| Formula | Symmetry | Case | Theory | Remark | Result |
|---|---|---|---|---|---|
| HZO (HfZrO<sub>4</sub>) | Pc, monoclinic | carbon–vacancy defect pair (C<sub>O</sub>–V<sub>O</sub>), polar orthorhombic phase, Hf and Zr in alternate (001) planes, charge -1, spin 1/2, on the O site with 1 Hf and 2 Zr at a mean 2.11 Å and the O site with 2 Hf and 2 Zr at a mean 2.19 Å, about C1 symmetry, nucleus: Hf with 6 O at 2.09 to 2.29 Å and 1 C at 2.15 Å, 6.14 Å from the atom with the most spin | HSE | this charge is never the stable one | net unpaired spin inside the atomic Voronoi polyhedron 0.018 electrons; site-projected net spin of s character (PAW sphere) 0.001 electrons; atomic p spin population ρ<sub>p</sub> (PAW sphere) 0.001 electrons; atomic d spin population ρ<sub>d</sub> (PAW sphere) 0.015 electrons |
| diamond cubic silicon | Fd-3m, cubic | substitutional technetium dopant, charge +1, spin 1, about Td symmetry, nucleus: Si with 4 Si at 2.35 to 2.37 Å, 3.89 Å from the atom with the most spin, mean of 12 alike | HSE | not fully relaxed | net unpaired spin inside the atomic Voronoi polyhedron 0.015 electrons; site-projected net spin of s character (PAW sphere) 0.002 electrons; atomic p spin population ρ<sub>p</sub> (PAW sphere) 0.006 electrons |
| alpha-quartz SiO2 | P3221 | Ga on Si's site next to N on O's site, charge 0, spin 1, about C1 symmetry, nucleus: Si with 3 O at 1.59 Å and 1 N at 1.77 Å, 1.77 Å from the atom with the most spin | r2SCAN on HSE06 geometries | - | net unpaired spin inside the atomic Voronoi polyhedron 0.002 electrons |
| 4H-SiC | P63mc | vacancy of C next to a vacancy of Si, 4H polytype, charge -3, spin 1/2, on the hexagonal site of C and the quasi-cubic site of Si, about Cs symmetry, nucleus: Si with 4 C at 1.87 to 1.89 Å, 3.03 Å from the atom with the most spin | DD-PBE0 on HSE06 geometries | - | net unpaired spin inside the atomic Voronoi polyhedron 0.018 electrons |
| sinoite (disilicon dinitride oxide) | - | oxygen–vacancy defect pair (O<sub>N</sub>–V<sub>N</sub>), charge -1, spin 1/2, about C1 symmetry, nucleus: Si with 1 O at 1.65 Å, 2 N at 1.75 to 1.77 Å and 1 Si at 2.25 Å, 2.25 Å from the atom with the most spin | DD-PBE0 on HSE06 geometries | - | net unpaired spin inside the atomic Voronoi polyhedron 0.071 electrons |
| monoclinic HfO2 | P21/c | interstitial Cu, charge 0, spin 1/2, about C1 symmetry, nucleus: Hf with 7 O at 2.08 to 2.26 Å and 1 Cu at 2.70 Å, 2.7 Å from the atom with the most spin | PBEsol on HSE06 geometries | this charge is never the stable one | net unpaired spin inside the atomic Voronoi polyhedron 0.092 electrons |
| zinc-blende InP | F-43m | O on P's site, charge 0, spin 1/2, about Td symmetry, nucleus: In with 4 P at 2.56 to 2.58 Å, 6.38 Å from the atom with the most spin, mean of 12 alike | PBEsol on HSE06 geometries | - | net unpaired spin inside the atomic Voronoi polyhedron 0.008 electrons |
| zinc-blende SiGe | F-43m, cubic | germanium monovacancy, an ordered alloy, charge -2, spin 1, about D2d symmetry, nucleus: Ge with 4 Si at 2.41 to 2.51 Å, 2.51 Å from the atom with the most spin, mean of 4 alike | HSE | a lower, rearranged state exists; the state is in doubt | net unpaired spin inside the atomic Voronoi polyhedron 0.066 electrons; site-projected net spin of s character (PAW sphere) 0.010 electrons; atomic p spin population ρ<sub>p</sub> (PAW sphere) 0.027 electrons; atomic d spin population ρ<sub>d</sub> (PAW sphere) 0.002 electrons |